DFT results

formula; case; method; mean Al-C bond length [Å]; nearest H–H distance between neighbouring molecules [Å]; shortest intermolecular carbon–hydrogen contact distance [Å]; shortest intermolecular silicon–hydrogen contact distance [Å]
solid Al3(CH2SiMe3)6H3 (CH2SiMe3 has SMILES C[Si](C)(C)[CH2-]); disordered molecular crystal modeled as ordered, space group P21/c, 4 formula units in the primitive cell; rev-vdW-DF2; 1.963; 2.19; 2.77; 3.42